DFT results

| Compound | Symmetry | System | Theory | Remark | Result |
|---|---|---|---|---|---|
| Bi8TeSe3P2 | Pm | - | SevenNet-0 (machine-learned potential) | doubtful: it includes the strain energy of another functional's geometry | formation energy per atom -0.10 eV atom⁻¹ |
| Sc3Au2Cu | P-3m1 | - | BLYP | - | DOS within ~0.4 eV of EF 0.892 states/eV per atom |
| L12 TaRh3 | Pm-3m | - | WC | - | DOS within ~0.2 eV of EF 0.543 states/eV per atom; mean Fermi velocity ⟨vF⟩ 5.235 10⁵ m/s |
| Fe3Pt2Co3 | R-3m | - | DFT-LDA | - | magnetic moment 1.78 μ_B/atom |
| Ti2V2O7 | Fd-3m | at the lattice parameters of Al2Ti2O7 | HSE12s | - | theoretical band gap 3.11 eV |
| Cr2TaCN2 | P3m1 | - | PET-OMat-S (machine-learned potential) | - | modulus of rigidity (Hill average) 203.9 GPa; Young's modulus (Voigt–Reuss–Hill average) 504.2 GPa; C11 563.4 GPa; C12 166.9 GPa; C13 155.2 GPa; C33 819.6 GPa |
| FePd2Co2Pt4 | Cm | on the lattice of FeCu2Co2Pt4 | BEEF-vdW | - | DOS within ~0.2 eV of EF 0.890 states/eV per atom; degree of spin polarisation around EF -37.44 %; maximum spin magnetic moment on a single atom 2.993 Bohr magnetons |
| Ru5NiMoTi | Pmm2 | - | r²SCAN | - | formation energy per atom -0.10 eV atom⁻¹ |